Computed values

1. Ru replacing Al at an asymmetric grain boundary of CsCl-type RuAl (Σ = 75, boundary planes (3 -4 0) and (2 -11 10), misorientation angle 52.2°), lowest arrangement found, 1.5 antisite atoms per nm²: DFT (r2SCAN) (remark: not checked against measurements) segregation energy from a substitutional site in bulk RuAl (negative if bound) (mean per antisite atom) -0.47 eV
2. substitutional Si on Al sites at the RuAl(110)/TaN(0001) interface (WC-type TaN, Ta-terminated), one solute atom per 1.51 nm², matched at 6:10 surface cells, rotated by 24.7°, TaN strained by 1.6% and -0.5%: RPBE (remark: not checked against measurements; an idealized interface, with no sites tried inside the TaN) segregation energy from a substitutional site in bulk RuAl (negative if bound) (most stable site) -0.23 eV
3. Si replacing Al at the coincidence heterointerface of RuAl(110) and the Ti-terminated (111) face of TiN, one solute atom per 1.64 nm², matched at 13:21 surface cells, rotated by 11.3°, TiN strained by 1.7% and -1.2%: RPBE (remark: not checked against measurements; an idealized interface, with no sites tried inside the TiN) segregation energy from a substitutional site in bulk RuAl (negative if bound) (most stable site) -0.28 eV
4. S substituting for Al at the metastable form of the coincidence interface of RuAl(110) with O-terminated α-quartz SiO2(0001), one solute atom per 1.26 nm², matched at 10:6 surface cells, rotated by 0°, SiO2 strained by 1.1% and -1%: DFT (PBEsol) (remark: not checked against measurements; an idealized interface, with no sites tried inside the SiO2; the partner has distorted; the clean interface may be only metastable; the interface was relaxed in a higher electronic state; the solute relaxes over 1 Å off that site) segregation energy from a substitutional site in bulk RuAl (negative if bound) (most stable site) -0.96 eV